formula  case  method  remark  stable charge across the gap of monolayer WS2 [e]
O dangling bond (backed by three Hf) with Cl in place of the O near the interface of amorphous HfO2 on monolayer WS2  1.9 Å into the a-HfO2 from interface 1  r2SCAN+rVV10  one site in one model; shallow levels aren't counted  0.00